Relaxed structures from a DFT study of interstitial F at the coincidence interface of tetragonal MoSi2(110) with two sheets of graphene

They can include metastable forms and reference structures, such as a clean host or a free molecule. Learned potentials proposed many of the starting structures, and made any amorphous part.

A periodic cell (FMo27Si54), relaxed in r2SCAN+rVV10:
82
Lattice="9.5909 0 0 0 9.5909 0 4.7955 4.7955 11.7096" pbc="T T T"
Mo 6.405 6.395 0.008
F 5.782 1.599 0.936
Si 1.558 1.599 1.281
Si 8.185 1.599 1.3
Si 1.598 4.815 1.279
Si 4.809 4.793 1.289
Si 8.017 4.826 1.285
Si 1.598 7.975 1.279
Si 4.809 7.996 1.289
Si 8.017 7.963 1.285
Si 4.2 1.599 1.5
Si 9.613 3.228 2.628
Si 3.208 6.395 2.621
Si 6.399 6.395 2.623
Si 9.603 6.394 2.625
Si 9.613 9.561 2.628
Si 3.167 3.332 2.678
Si 6.44 3.298 2.674
Si 3.168 9.457 2.678
Si 6.44 9.492 2.674
Mo 1.607 1.599 3.898
Mo 7.999 1.599 3.873
Mo 4.795 4.817 3.927
Mo 8.013 4.809 3.92
Mo 11.188 4.811 3.92
Mo 4.795 7.972 3.927
Mo 8.013 7.98 3.92
Mo 11.188 7.978 3.92
Mo 4.776 11.19 3.911
Si 3.204 3.195 5.207
Si 6.396 3.191 5.196
Si 9.6 3.192 5.194
Si 3.204 6.395 5.218
Si 6.411 6.395 5.211
Si 9.6 6.395 5.215
Si 3.204 9.595 5.207
Si 6.397 9.598 5.196
Si 9.6 9.598 5.194
Si 4.801 4.801 6.528
Si 8.005 4.794 6.524
Si 11.199 4.792 6.531
Si 4.801 7.988 6.528
Si 8.004 7.995 6.524
Si 11.199 7.997 6.531
Si 4.805 11.19 6.516
Si 8.001 11.19 6.506
Si 11.199 11.19 6.516
Mo 6.403 3.197 7.798
Mo 3.205 6.395 7.81
Mo 6.403 6.394 7.809
Mo 9.599 6.395 7.809
Mo 3.213 9.598 7.797
Mo 6.403 9.592 7.798
Mo 9.596 9.601 7.794
Mo 3.213 12.782 7.797
Mo 9.596 12.78 7.794
Si 4.801 4.797 9.092
Si 7.997 4.782 9.079
Si 11.207 4.78 9.097
Si 4.801 7.992 9.092
Si 7.997 8.007 9.079
Si 11.207 8.01 9.097
Si 4.806 11.19 9.079
Si 8.003 11.19 9.082
Si 11.202 11.19 9.077
Si 9.575 6.394 10.344
Si 6.4 6.394 10.404
Si 6.397 9.612 10.404
Si 9.603 9.617 10.404
Si 12.817 9.606 10.396
Si 6.397 12.768 10.404
Si 9.604 12.763 10.405
Si 12.817 12.774 10.396
Si 12.747 6.394 10.456
Mo 4.833 8.005 11.705
Mo 7.988 8.022 11.693
Mo 11.236 8.151 11.655
Mo 4.812 11.19 11.701
Mo 7.993 11.19 11.706
Mo 11.236 14.229 11.656
Mo 4.833 14.375 11.705
Mo 7.987 14.358 11.693

A periodic cell (C52FMo24Si48), relaxed in r2SCAN+rVV10 with the first 38 atoms held:
125
Lattice="9.0194 0 0 4.4882 7.8234 0 0.1431 -0.2157 21.3268" pbc="T T T"
C 0.229 -0.022 15.705
C 7.858 0.377 15.692
C 2.656 0.578 15.69
C 1.267 0.98 15.689
C 5.082 1.182 15.696
C 3.694 1.58 15.695
C 7.508 1.781 15.691
C 6.119 2.185 15.692
C 9.935 2.381 15.688
C 8.547 2.784 15.687
C 3.344 2.985 15.715
C 10.973 3.387 15.701
C 5.771 3.59 15.687
C 4.384 3.991 15.701
C 8.198 4.189 15.678
C 6.811 4.592 15.677
C 10.623 4.79 15.678
C 9.237 5.19 15.684
C 4.03 5.392 15.701
C 11.661 5.792 15.689
C 6.461 5.994 15.694
C 5.07 6.396 15.718
C 8.884 6.595 15.711
C 7.495 6.999 15.694
C 11.312 7.197 15.695
C 9.923 7.601 15.713
Si 2.821 0.325 19.046
Si 11.767 5.507 19.044
Si 7.336 0.313 19.058
Si 5.017 1.593 19.059
Si 9.534 1.587 19.059
Mo 2.789 2.919 19.106
Mo 7.305 2.905 19.115
Si 5.071 4.234 19.056
Si 9.578 4.234 19.067
Si 7.263 5.503 19.064
Mo 5.035 6.819 19.105
Mo 9.533 6.828 19.109
Si 2.659 0.519 2.215
Si 7.168 0.517 2.213
Si 4.896 1.814 2.214
Si 9.408 1.815 2.211
Mo 2.646 3.123 2.212
Mo 7.155 3.122 2.211
Si 4.903 4.431 2.212
Si 9.415 4.432 2.213
Si 7.142 5.728 2.215
Si 11.652 5.727 2.215
Mo 4.889 7.034 2.213
Mo 9.399 7.035 2.21
Mo 3.78 1.16 4.462
Mo 8.289 1.163 4.457
Si 1.529 2.471 4.461
Si 6.032 2.472 4.46
Si 3.763 3.767 4.463
Si 8.278 3.77 4.454
Mo 6.023 5.078 4.46
Mo 10.532 5.08 4.462
Si 3.77 6.384 4.466
Si 8.286 6.387 4.469
Si 6.009 7.681 4.466
Si 10.513 7.675 4.466
Si 7.183 0.537 6.71
Si 4.883 1.804 6.744
Si 9.403 1.807 6.726
Mo 2.643 3.119 6.686
Mo 7.159 3.121 6.672
Si 4.903 4.427 6.726
Si 9.422 4.424 6.733
Si 7.126 5.717 6.719
Si 11.646 5.711 6.746
Mo 4.888 7.028 6.704
Mo 9.406 7.032 6.729
Si 2.669 0.52 6.751
Mo 3.773 1.173 8.908
Mo 8.291 1.174 8.878
Si 1.585 2.428 8.943
Si 6.079 2.53 8.899
Mo 10.528 5.028 8.896
Mo 6.015 5.065 8.873
Si 8.244 6.277 8.916
Si 10.693 7.541 8.935
Si 3.748 3.739 8.957
Si 8.251 3.745 8.957
Si 3.835 6.36 9.009
Si 5.999 7.661 8.976
F 5.304 0.221 10.285
C 8.941 1.417 12.447
C 9.98 2.421 12.442
C 9.627 3.825 12.432
C 3.037 4.426 12.45
C 10.666 4.83 12.434
C 5.463 5.027 12.438
C 0.273 0.012 12.459
C 2.7 0.616 12.495
C 7.55 1.818 12.485
C 2.348 2.022 12.472
C 4.776 2.62 12.514
C 3.387 3.023 12.48
C 7.202 3.223 12.474
C 5.815 3.623 12.474
C 8.239 4.226 12.451
C 4.073 5.43 12.452
C 7.89 5.632 12.469
C 6.501 6.033 12.45
C 10.314 6.236 12.493
C 8.925 6.635 12.52
C 12.741 6.834 12.472
C 11.353 7.237 12.52
C 6.149 7.436 12.463
C 4.085 0.216 12.559
C 6.515 0.817 12.553
C 5.125 1.22 12.577
Mo 3.92 0.956 21.304
Mo 8.432 0.951 21.305
Si 1.679 2.267 21.267
Si 6.188 2.265 21.268
Si 3.9 3.554 21.267
Si 8.409 3.552 21.27
Mo 6.166 4.865 21.307
Mo 10.676 4.865 21.305
Si 3.922 6.177 21.265
Si 8.431 6.179 21.269
Si 6.144 7.464 21.266
Si 10.652 7.464 21.267

A periodic cell (C52FMo24Si48), relaxed in r2SCAN+rVV10 with the first 38 atoms held:
125
Lattice="9.0194 0 0 4.4882 7.8234 0 0.1431 -0.2157 21.3268" pbc="T T T"
C 0.229 -0.022 15.705
C 7.858 0.377 15.692
C 2.656 0.578 15.69
C 1.267 0.98 15.689
C 5.082 1.182 15.696
C 3.694 1.58 15.695
C 7.508 1.781 15.691
C 6.119 2.185 15.692
C 9.935 2.381 15.688
C 8.547 2.784 15.687
C 3.344 2.985 15.715
C 10.973 3.387 15.701
C 5.771 3.59 15.687
C 4.384 3.991 15.701
C 8.198 4.189 15.678
C 6.811 4.592 15.677
C 10.623 4.79 15.678
C 9.237 5.19 15.684
C 4.03 5.392 15.701
C 11.661 5.792 15.689
C 6.461 5.994 15.694
C 5.07 6.396 15.718
C 8.884 6.595 15.711
C 7.495 6.999 15.694
C 11.312 7.197 15.695
C 9.923 7.601 15.713
Si 2.821 0.325 19.046
Si 11.767 5.507 19.044
Si 7.336 0.313 19.058
Si 5.017 1.593 19.059
Si 9.534 1.587 19.059
Mo 2.789 2.919 19.106
Mo 7.305 2.905 19.115
Si 5.071 4.234 19.056
Si 9.578 4.234 19.067
Si 7.263 5.503 19.064
Mo 5.035 6.819 19.105
Mo 9.533 6.828 19.109
Si 2.663 0.517 2.211
Si 7.173 0.517 2.214
Si 4.903 1.814 2.212
Si 9.41 1.813 2.213
Mo 2.649 3.122 2.21
Mo 7.16 3.121 2.21
Si 4.909 4.43 2.212
Si 9.416 4.428 2.213
Si 7.146 5.725 2.215
Si 11.656 5.726 2.21
Mo 4.894 7.033 2.211
Mo 9.403 7.033 2.211
Mo 3.787 1.161 4.458
Mo 8.291 1.166 4.461
Si 1.53 2.466 4.459
Si 6.048 2.473 4.468
Si 3.774 3.768 4.452
Si 8.274 3.764 4.466
Mo 6.032 5.071 4.461
Mo 10.537 5.075 4.457
Si 3.777 6.384 4.461
Si 8.286 6.381 4.466
Si 6.013 7.677 4.462
Si 10.526 7.677 4.465
Si 2.669 0.51 6.725
Si 7.188 0.515 6.748
Si 4.894 1.797 6.716
Si 9.403 1.798 6.743
Mo 2.658 3.117 6.67
Mo 7.169 3.119 6.728
Si 4.914 4.432 6.731
Si 9.447 4.423 6.712
Si 7.138 5.719 6.745
Si 11.654 5.717 6.725
Mo 4.897 7.024 6.686
Mo 9.405 7.025 6.702
Mo 8.311 1.144 8.903
Mo 3.783 1.156 8.869
Si 1.619 2.47 8.902
Si 5.946 2.483 8.911
Si 3.745 3.754 8.948
Si 8.251 3.972 8.949
Mo 5.99 5.082 8.895
Mo 10.549 5.065 8.877
Si 12.791 6.446 8.946
Si 8.305 6.44 9.001
Si 5.989 7.669 8.96
Si 10.515 7.67 8.971
F 8.272 2.913 10.285
C 9.178 0.008 12.483
C 3.974 0.207 12.455
C 2.584 0.61 12.462
C 6.401 0.809 12.492
C 5.012 1.211 12.471
C 8.827 1.41 12.522
C 7.437 1.812 12.542
C 2.234 2.015 12.479
C 9.866 2.415 12.517
C 4.662 2.614 12.476
C 3.274 3.017 12.469
C 5.702 3.616 12.491
C 9.514 3.819 12.522
C 8.126 4.221 12.549
C 2.923 4.419 12.455
C 10.551 4.821 12.463
C 5.349 5.022 12.45
C 3.959 5.424 12.451
C 7.777 5.622 12.488
C 6.387 6.027 12.457
C 10.201 6.227 12.463
C 8.813 6.627 12.471
C 12.628 6.827 12.467
C 11.24 7.229 12.472
C 6.035 7.43 12.464
C 7.087 3.217 12.555
Mo 3.922 0.955 21.304
Mo 8.434 0.95 21.305
Si 1.68 2.266 21.266
Si 6.191 2.264 21.269
Si 3.902 3.553 21.266
Si 8.411 3.551 21.27
Mo 6.168 4.865 21.306
Mo 10.678 4.865 21.305
Si 3.924 6.177 21.264
Si 8.433 6.179 21.269
Si 6.146 7.463 21.265
Si 10.654 7.463 21.267

A periodic cell (C52FMo24Si48), relaxed in r2SCAN+rVV10 with the first 38 atoms held:
125
Lattice="9.0194 0 0 4.4882 7.8234 0 0.1431 -0.2157 21.3268" pbc="T T T"
C 0.229 -0.022 15.705
C 7.858 0.377 15.692
C 2.656 0.578 15.69
C 1.267 0.98 15.689
C 5.082 1.182 15.696
C 3.694 1.58 15.695
C 7.508 1.781 15.691
C 6.119 2.185 15.692
C 9.935 2.381 15.688
C 8.547 2.784 15.687
C 3.344 2.985 15.715
C 10.973 3.387 15.701
C 5.771 3.59 15.687
C 4.384 3.991 15.701
C 8.198 4.189 15.678
C 6.811 4.592 15.677
C 10.623 4.79 15.678
C 9.237 5.19 15.684
C 4.03 5.392 15.701
C 11.661 5.792 15.689
C 6.461 5.994 15.694
C 5.07 6.396 15.718
C 8.884 6.595 15.711
C 7.495 6.999 15.694
C 11.312 7.197 15.695
C 9.923 7.601 15.713
Si 2.821 0.325 19.046
Si 11.767 5.507 19.044
Si 7.336 0.313 19.058
Si 5.017 1.593 19.059
Si 9.534 1.587 19.059
Mo 2.789 2.919 19.106
Mo 7.305 2.905 19.115
Si 5.071 4.234 19.056
Si 9.578 4.234 19.067
Si 7.263 5.503 19.064
Mo 5.035 6.819 19.105
Mo 9.533 6.828 19.109
Si 2.664 0.524 2.214
Si 7.175 0.523 2.21
Si 4.901 1.82 2.211
Si 9.414 1.82 2.212
Mo 2.651 3.128 2.21
Mo 7.161 3.128 2.21
Si 4.907 4.435 2.214
Si 9.42 4.436 2.214
Si 7.147 5.732 2.212
Si 11.657 5.731 2.214
Mo 4.895 7.039 2.212
Mo 9.404 7.039 2.211
Mo 3.784 1.174 4.46
Mo 8.298 1.17 4.457
Si 1.541 2.482 4.466
Si 6.041 2.477 4.453
Si 3.767 3.772 4.467
Si 8.285 3.779 4.459
Mo 6.028 5.084 4.459
Mo 10.543 5.08 4.461
Si 3.777 6.392 4.466
Si 8.29 6.392 4.463
Si 6.016 7.688 4.465
Si 10.527 7.685 4.461
Si 2.682 0.522 6.744
Si 7.186 0.526 6.726
Si 4.906 1.811 6.728
Si 9.392 1.82 6.711
Mo 2.65 3.124 6.727
Mo 7.163 3.126 6.672
Si 4.926 4.447 6.715
Si 9.436 4.445 6.746
Si 7.151 5.731 6.726
Mo 4.902 7.041 6.704
Mo 9.41 7.041 6.685
Si 11.651 5.727 6.75
Mo 3.836 1.152 8.889
Mo 8.295 1.178 8.878
Si 1.574 2.264 8.942
Si 6.08 2.485 8.945
Si 3.883 3.756 8.905
Si 8.209 3.773 8.911
Mo 6.038 5.082 8.871
Mo 10.533 5.098 8.908
Si 10.542 7.617 8.94
Si 3.797 6.393 8.98
Si 8.322 6.391 8.956
Si 6.006 7.62 9.004
F 10.616 3.309 10.284
C 6.311 0.644 12.449
C 4.922 1.047 12.449
C 5.259 4.857 12.447
C 6.298 5.862 12.443
C 3.883 0.043 12.455
C 2.494 0.448 12.478
C 8.739 1.248 12.473
C 7.348 1.649 12.456
C 2.144 1.85 12.531
C 9.776 2.251 12.54
C 4.57 2.452 12.47
C 3.183 2.853 12.522
C 6.998 3.052 12.471
C 5.611 3.453 12.46
C 9.422 3.655 12.55
C 8.037 4.055 12.496
C 2.832 4.258 12.526
C 10.462 4.66 12.541
C 3.869 5.259 12.476
C 7.686 5.46 12.468
C 10.111 6.061 12.488
C 8.722 6.463 12.473
C 12.539 6.663 12.466
C 11.15 7.065 12.467
C 5.945 7.266 12.463
C 4.558 7.665 12.465
Mo 3.923 0.958 21.303
Mo 8.435 0.954 21.305
Si 1.681 2.269 21.267
Si 6.191 2.268 21.268
Si 3.902 3.556 21.267
Si 8.412 3.555 21.27
Mo 6.168 4.867 21.306
Mo 10.679 4.869 21.304
Si 3.925 6.18 21.265
Si 8.434 6.182 21.269
Si 6.146 7.466 21.265
Si 10.655 7.466 21.266

A periodic cell (C52FMo24Si48), relaxed in r2SCAN+rVV10 with the first 38 atoms held:
125
Lattice="9.0194 0 0 4.4882 7.8234 0 0.1431 -0.2157 21.3268" pbc="T T T"
C 0.229 -0.022 15.705
C 7.858 0.377 15.692
C 2.656 0.578 15.69
C 1.267 0.98 15.689
C 5.082 1.182 15.696
C 3.694 1.58 15.695
C 7.508 1.781 15.691
C 6.119 2.185 15.692
C 9.935 2.381 15.688
C 8.547 2.784 15.687
C 3.344 2.985 15.715
C 10.973 3.387 15.701
C 5.771 3.59 15.687
C 4.384 3.991 15.701
C 8.198 4.189 15.678
C 6.811 4.592 15.677
C 10.623 4.79 15.678
C 9.237 5.19 15.684
C 4.03 5.392 15.701
C 11.661 5.792 15.689
C 6.461 5.994 15.694
C 5.07 6.396 15.718
C 8.884 6.595 15.711
C 7.495 6.999 15.694
C 11.312 7.197 15.695
C 9.923 7.601 15.713
Si 2.821 0.325 19.046
Si 11.767 5.507 19.044
Si 7.336 0.313 19.058
Si 5.017 1.593 19.059
Si 9.534 1.587 19.059
Mo 2.789 2.919 19.106
Mo 7.305 2.905 19.115
Si 5.071 4.234 19.056
Si 9.578 4.234 19.067
Si 7.263 5.503 19.064
Mo 5.035 6.819 19.105
Mo 9.533 6.828 19.109
Si 2.664 0.524 2.212
Si 7.176 0.524 2.214
Si 4.904 1.822 2.21
Si 9.412 1.82 2.211
Mo 2.652 3.13 2.21
Mo 7.162 3.129 2.211
Si 4.911 4.438 2.213
Si 9.419 4.437 2.211
Si 7.148 5.733 2.214
Si 11.66 5.734 2.212
Mo 4.897 7.04 2.21
Mo 9.406 7.041 2.211
Mo 3.787 1.171 4.457
Mo 8.298 1.17 4.46
Si 1.533 2.479 4.452
Si 6.047 2.482 4.462
Si 3.778 3.778 4.458
Si 8.282 3.779 4.46
Mo 6.031 5.089 4.461
Mo 10.541 5.087 4.456
Si 3.786 6.398 4.465
Si 8.29 6.391 4.465
Si 6.012 7.686 4.466
Si 10.529 7.689 4.464
Si 2.688 0.531 6.715
Si 7.188 0.535 6.745
Si 4.911 1.821 6.723
Si 9.411 1.824 6.73
Mo 2.654 3.128 6.669
Mo 7.171 3.128 6.685
Si 4.931 4.444 6.74
Si 9.43 4.442 6.726
Si 7.146 5.727 6.747
Si 11.65 5.712 6.71
Mo 4.896 7.04 6.727
Mo 9.414 7.043 6.701
Si 1.572 -0.028 8.909
Mo 3.798 1.183 8.867
Mo 8.31 1.215 8.895
Si 3.736 3.718 8.895
Si 8.233 3.817 8.946
Mo 6.045 5.071 8.9
Mo 10.547 5.078 8.877
Si 12.64 6.525 8.947
Si 1.563 2.506 8.952
Si 6.069 2.51 8.954
Si 8.306 6.405 8.971
Si 10.47 7.71 9.002
F 4.551 6.011 10.282
C 8.648 1.188 12.445
C 9.688 2.194 12.439
C 9.335 3.597 12.442
C 3.793 -0.015 12.452
C 2.404 0.387 12.463
C 6.221 0.588 12.461
C 4.833 0.989 12.451
C 7.258 1.592 12.452
C 2.056 1.793 12.454
C 4.482 2.394 12.475
C 3.095 2.795 12.479
C 6.908 2.996 12.471
C 5.521 3.397 12.498
C 7.947 3.998 12.461
C 2.746 4.2 12.5
C 10.375 4.6 12.454
C 5.169 4.798 12.545
C 7.595 5.402 12.472
C 6.207 5.803 12.515
C 10.022 6.005 12.46
C 8.633 6.405 12.457
C 11.062 7.008 12.491
C 5.856 7.208 12.503
C 13.486 7.608 12.514
C 3.779 5.201 12.566
C 12.447 6.606 12.553
Mo 3.923 0.959 21.303
Mo 8.435 0.955 21.305
Si 1.682 2.27 21.266
Si 6.192 2.268 21.268
Si 3.903 3.557 21.266
Si 8.412 3.555 21.27
Mo 6.169 4.868 21.306
Mo 10.68 4.869 21.304
Si 3.926 6.181 21.265
Si 8.434 6.183 21.269
Si 6.147 7.467 21.265
Si 10.655 7.467 21.267

A periodic cell (C52FMo24Si48), relaxed in r2SCAN+rVV10 with the first 38 atoms held:
125
Lattice="9.0194 0 0 4.4882 7.8234 0 0.1431 -0.2157 21.3268" pbc="T T T"
C 0.229 -0.022 15.705
C 7.858 0.377 15.692
C 2.656 0.578 15.69
C 1.267 0.98 15.689
C 5.082 1.182 15.696
C 3.694 1.58 15.695
C 7.508 1.781 15.691
C 6.119 2.185 15.692
C 9.935 2.381 15.688
C 8.547 2.784 15.687
C 3.344 2.985 15.715
C 10.973 3.387 15.701
C 5.771 3.59 15.687
C 4.384 3.991 15.701
C 8.198 4.189 15.678
C 6.811 4.592 15.677
C 10.623 4.79 15.678
C 9.237 5.19 15.684
C 4.03 5.392 15.701
C 11.661 5.792 15.689
C 6.461 5.994 15.694
C 5.07 6.396 15.718
C 8.884 6.595 15.711
C 7.495 6.999 15.694
C 11.312 7.197 15.695
C 9.923 7.601 15.713
Si 2.821 0.325 19.046
Si 11.767 5.507 19.044
Si 7.336 0.313 19.058
Si 5.017 1.593 19.059
Si 9.534 1.587 19.059
Mo 2.789 2.919 19.106
Mo 7.305 2.905 19.115
Si 5.071 4.234 19.056
Si 9.578 4.234 19.067
Si 7.263 5.503 19.064
Mo 5.035 6.819 19.105
Mo 9.533 6.828 19.109
Si 2.655 0.525 2.21
Si 7.167 0.525 2.211
Si 4.894 1.823 2.212
Si 9.404 1.821 2.213
Mo 2.642 3.129 2.211
Mo 7.151 3.129 2.21
Si 4.9 4.436 2.214
Si 9.408 4.436 2.212
Si 7.137 5.731 2.214
Si 11.649 5.733 2.21
Mo 4.886 7.04 2.211
Mo 9.395 7.04 2.209
Mo 3.774 1.175 4.457
Mo 8.282 1.177 4.46
Si 1.52 2.481 4.464
Si 6.036 2.484 4.466
Si 3.759 3.778 4.464
Si 8.263 3.773 4.465
Mo 6.018 5.081 4.461
Mo 10.528 5.082 4.456
Si 3.768 6.392 4.46
Si 8.271 6.392 4.458
Si 6.002 7.688 4.461
Si 10.517 7.691 4.451
Si 2.652 0.526 6.723
Si 7.172 0.525 6.728
Si 4.876 1.817 6.715
Si 9.394 1.813 6.743
Mo 2.636 3.127 6.7
Mo 7.153 3.135 6.727
Si 4.903 4.445 6.747
Si 9.419 4.459 6.71
Si 7.119 5.728 6.742
Si 11.64 5.729 6.725
Mo 4.88 7.044 6.685
Mo 9.397 7.043 6.668
Mo 8.274 1.141 8.89
Mo 3.773 1.158 8.865
Si 5.995 2.379 8.911
Si 8.43 3.649 8.947
Mo 5.997 5.106 8.905
Mo 10.525 5.091 8.875
Si 3.812 6.36 8.945
Si 8.319 6.454 8.895
Si 10.495 7.665 8.947
Si 1.587 2.461 9.003
Si 3.745 3.764 8.97
Si 5.982 7.665 8.957
F 7.495 4.191 10.275
C 0.302 -0.082 12.461
C 4.116 0.119 12.466
C 2.728 0.522 12.461
C 6.543 0.72 12.471
C 5.155 1.122 12.47
C 8.972 1.323 12.468
C 7.581 1.726 12.497
C 2.378 1.927 12.463
C 10.009 2.327 12.48
C 4.806 2.527 12.483
C 3.417 2.929 12.47
C 5.845 3.528 12.522
C 9.655 3.731 12.514
C 3.067 4.332 12.461
C 10.695 4.734 12.466
C 5.493 4.933 12.489
C 4.104 5.336 12.466
C 7.921 5.536 12.549
C 6.532 5.937 12.502
C 10.344 6.139 12.469
C 8.954 6.538 12.498
C 12.771 6.739 12.46
C 11.383 7.141 12.461
C 6.179 7.341 12.47
C 7.233 3.126 12.57
C 8.272 4.13 12.591
Mo 3.918 0.959 21.303
Mo 8.431 0.954 21.305
Si 1.677 2.27 21.267
Si 6.187 2.268 21.268
Si 3.898 3.557 21.267
Si 8.407 3.555 21.27
Mo 6.163 4.868 21.306
Mo 10.674 4.869 21.304
Si 3.92 6.18 21.264
Si 8.428 6.182 21.268
Si 6.142 7.467 21.265
Si 10.65 7.467 21.266

A periodic cell (C52FMo24Si48), relaxed in r2SCAN+rVV10 with the first 38 atoms held:
125
Lattice="9.0194 0 0 4.4882 7.8234 0 0.1431 -0.2157 21.3268" pbc="T T T"
C 0.229 -0.022 15.705
C 7.858 0.377 15.692
C 2.656 0.578 15.69
C 1.267 0.98 15.689
C 5.082 1.182 15.696
C 3.694 1.58 15.695
C 7.508 1.781 15.691
C 6.119 2.185 15.692
C 9.935 2.381 15.688
C 8.547 2.784 15.687
C 3.344 2.985 15.715
C 10.973 3.387 15.701
C 5.771 3.59 15.687
C 4.384 3.991 15.701
C 8.198 4.189 15.678
C 6.811 4.592 15.677
C 10.623 4.79 15.678
C 9.237 5.19 15.684
C 4.03 5.392 15.701
C 11.661 5.792 15.689
C 6.461 5.994 15.694
C 5.07 6.396 15.718
C 8.884 6.595 15.711
C 7.495 6.999 15.694
C 11.312 7.197 15.695
C 9.923 7.601 15.713
Si 2.821 0.325 19.046
Si 11.767 5.507 19.044
Si 7.336 0.313 19.058
Si 5.017 1.593 19.059
Si 9.534 1.587 19.059
Mo 2.789 2.919 19.106
Mo 7.305 2.905 19.115
Si 5.071 4.234 19.056
Si 9.578 4.234 19.067
Si 7.263 5.503 19.064
Mo 5.035 6.819 19.105
Mo 9.533 6.828 19.109
Si 2.653 0.526 2.213
Si 7.161 0.525 2.212
Si 4.89 1.821 2.214
Si 9.4 1.821 2.211
Mo 2.638 3.129 2.211
Mo 7.149 3.129 2.212
Si 4.896 4.436 2.21
Si 9.406 4.437 2.214
Si 7.136 5.734 2.213
Si 11.643 5.733 2.212
Mo 4.883 7.041 2.21
Mo 9.392 7.042 2.209
Mo 3.771 1.171 4.461
Mo 8.275 1.175 4.458
Si 1.518 2.482 4.462
Si 6.025 2.482 4.465
Si 3.754 3.776 4.46
Si 8.264 3.779 4.465
Mo 6.014 5.084 4.457
Mo 10.519 5.088 4.46
Si 3.757 6.392 4.451
Si 8.277 6.396 4.465
Si 6 7.694 4.458
Si 10.503 7.686 4.467
Si 2.658 0.536 6.743
Si 7.166 0.538 6.719
Si 4.874 1.818 6.747
Si 9.392 1.824 6.726
Mo 2.633 3.133 6.686
Mo 7.145 3.131 6.702
Si 4.895 4.441 6.723
Si 9.412 4.439 6.745
Si 7.101 5.734 6.709
Si 11.635 5.726 6.732
Mo 4.87 7.041 6.67
Mo 9.38 7.038 6.727
Mo 3.75 1.188 8.904
Mo 8.278 1.178 8.874
Si 3.756 3.711 8.94
Mo 5.995 5.09 8.873
Mo 10.557 5.074 8.896
Si 8.294 6.177 8.936
Si 5.908 7.684 8.898
Si 10.599 7.673 8.916
Si 1.539 2.487 8.959
Si 6.034 2.487 8.966
Si 8.243 3.715 9.007
Si 12.801 6.404 8.956
F 8.255 7.221 10.278
C 9.14 1.304 12.443
C 7.749 1.705 12.444
C 9.826 3.71 12.449
C 3.235 4.313 12.442
C 10.864 4.714 12.443
C 5.662 4.916 12.434
C 4.271 5.317 12.438
C 0.473 -0.101 12.463
C 2.898 0.504 12.545
C 6.712 0.7 12.477
C 5.322 1.102 12.516
C 2.548 1.906 12.487
C 10.178 2.307 12.454
C 4.974 2.508 12.477
C 3.586 2.91 12.471
C 7.4 3.11 12.457
C 6.012 3.509 12.453
C 8.437 4.113 12.469
C 8.089 5.518 12.518
C 6.702 5.92 12.482
C 10.511 6.12 12.488
C 12.94 6.721 12.452
C 11.552 7.122 12.476
C 6.348 7.325 12.501
C 4.287 0.103 12.583
C 9.126 6.519 12.565
Mo 3.916 0.959 21.303
Mo 8.428 0.955 21.305
Si 1.675 2.27 21.266
Si 6.185 2.268 21.268
Si 3.896 3.557 21.266
Si 8.406 3.555 21.271
Mo 6.162 4.868 21.306
Mo 10.672 4.869 21.304
Si 3.918 6.181 21.264
Si 8.427 6.183 21.269
Si 6.14 7.467 21.265
Si 10.648 7.467 21.267
